Simulation summary

| Compound | Space group | Method | Result |
|---|---|---|---|
| CuRhHf2 | P4/mmm | r2SCAN | field gradient Vzz (Hf) -1.14 ×10²¹ V/m²; field gradient's asymmetry (Hf) 0.00; quadrupole coupling size (Hf) 92.8 MHz; highest NQR line (Hf) 19.9 MHz; field gradient Vzz (Rh) -3.46 ×10²¹ V/m²; field gradient's asymmetry (Rh) 0.00 |
| IrZnSr3O6 | C2/c | r2SCAN shifted to the HSE06 gap | refractive index at long wavelengths 2.33; electronic permittivity 5.41; birefringence at long wavelengths 0.448; birefringence at 589 nm 0.282; onset of direct absorption at 1 per μm 1.55 eV; calculated onset above band gap 0.13 eV |
| Zn3LaN3 | P6_3/mmc | r2SCAN + SOC | valence spin splitting 0.00 meV; valence spin splitting coefficient α 0.00 eV Å; conduction spin splitting 0.00 meV; conduction spin splitting coefficient α 0.00 eV Å |
| Pd6TiTe | P4/mmm | r2SCAN | reflectance (450 nm) 58 %; reflectance (550 nm) 60 %; reflectance (633 nm) 60 %; reflectance (650 nm) 60 % |